Task: estimate the r2SCAN result for orthorhombic TiTa$_{2}$NbO$_{8}$ [Immm, #71] (under uniaxial strain of +3% in the [100] direction).
Answer: density of states within about 0.4 eV of the Fermi level 0.595 states/eV per atom, energy relative to the unstrained cell 6.126 meV/atom and uniaxial stress, positive in tension 5.585 GPa

Task: estimate the r2SCAN result for orthorhombic LaMoSb$_{3}$ [Pbcm, #57] (lattice fixed to that of LaCrSb$_{3}$).
Answer: density of states within about 0.4 eV of the Fermi level 0.561 states/eV per atom

Q: What does PBEsol give for orthorhombic TaW$_{2}$MoS$_{8}$ [Pmm2, #25]?
A: The density of states within about 0.4 eV of the Fermi level is 0.218 states/eV per atom.

Task: estimate the LDA result for cubic HfZrH$_{4}$ [Fd$\bar{3}$m, #227].
Answer: density of states within about 0.4 eV of the Fermi level 0.357 states/eV per atom

Q: What does LDA give for hexagonal V$_{2}$WMoS$_{8}$ [P$\bar{6}$m2, #187] (biaxially strained by +0.75% in the (0001) plane)?
A: The density of states within about 0.4 eV of the Fermi level is 0.392 states/eV per atom and the largest spin moment on one atom is 0.000 μB.

Q: What does PBE give for tetragonal RhCo$_{2}$CuAl$_{2}$ [P$\bar{4}$m2, #115]?
A: The density of states within about 0.4 eV of the Fermi level is 0.983 states/eV per atom, the spin polarisation near the Fermi level is -57.23 % and the largest spin moment on one atom is 1.650 μB.

Task: estimate the optB88-vdW result for Zr2Pt3S2Se8 [P-3m1].
Answer: density of states within about 0.4 eV of the Fermi level 0.186 states/eV per atom

Q: What does PBEsol give for monoclinic Hf$_{2}$Zr$_{3}$MoN$_{6}$ [Cm, #8] (biaxially strained by -0.75% in the (100) plane)?
A: The density of states within about 0.4 eV of the Fermi level is 0.358 states/eV per atom.

Task: estimate the r2SCAN result for monoclinic Bi [C2/m, #12].
Answer: density of states within about 0.4 eV of the Fermi level 0.539 states/eV per atom

Q: What does PBEsol give for orthorhombic HgSTe$_{4}$ [Pmmn, #59] (P = 3 GPa) (remark: doubtful)?
A: The density of states within about 0.4 eV of the Fermi level is 0.449 states/eV per atom.

Task: estimate the GFN1-xTB (tight binding) result for orthorhombic NbW$_{3}$Se$_{8}$ [Imm2, #44].
Answer: density of states within about 0.4 eV of the Fermi level 0.304 states/eV per atom

Q: What does PBE+D3(BJ) give for trigonal V$_{2}$Sn$_{3}$S$_{8}$Se$_{2}$ [P3m1, #156] (biaxially strained by +3% in the (0001) plane)?
A: The density of states within about 0.4 eV of the Fermi level is 0.457 states/eV per atom, the spin polarisation near the Fermi level is 75.85 %, the largest spin moment on one atom is 1.361 μB, the energy relative to the unstrained cell is 13.62 meV/atom and the mean in-plane stress, positive in tension is 3.381 GPa.